DFT results

Q: What does r²SCAN give for calcium bismuth oxide (CaBiO3) (R3) (remark: signs depend on the cell's orientation)?
A: The electronic EO coefficient r33^el is 2.16 pm/V, the electronic EO coefficient r41^el is 0.00 pm/V, the electronic EO coefficient r51^el is 0.33 pm/V, the electronic EO coefficient r13^el is 0.26 pm/V, the electronic EO coefficient r11^el is 0.33 pm/V and the electronic EO coefficient r22^el is -2.06 pm/V.

Task: estimate the r²SCAN result for wurtzite lanthanum nitride (P63mc) (remark: signs depend on the cell's orientation).
Answer: electronic EO coefficient r33^el -3.35 pm/V, electronic EO coefficient r13^el 1.27 pm/V and electronic EO coefficient r51^el 1.31 pm/V

Q: What does r²SCAN give for Cu2MgSiS4 (I-42m) (remark: signs depend on the cell's orientation)?
A: The electronic EO coefficient r41^el is -0.01 pm/V and the electronic EO coefficient r63^el is -0.01 pm/V.

Q: What does r²SCAN give for calcium titanium oxide (Ca3Ti2O7) (Imm2) (remark: signs depend on the cell's orientation)?
A: The electronic EO coefficient r33^el is -0.74 pm/V, the electronic EO coefficient r51^el is -0.57 pm/V, the electronic EO coefficient r23^el is -0.72 pm/V, the electronic EO coefficient r13^el is -0.55 pm/V and the electronic EO coefficient r42^el is -0.73 pm/V.